C9 Os2 W8 (R3̄m, rhombohedral) | r²SCAN | average volume per atom: 10.6 Å^3/atom